Compound	Method	Remark	Energy of substitutional B above the most favourable B configuration there [eV]	Energy of B in the interstitial position above its ground-state configuration there [eV]
B diffusion in bulk Rh	rev-vdW-DF2	the same calculation in r2SCAN missed its lab check	1.29	0.00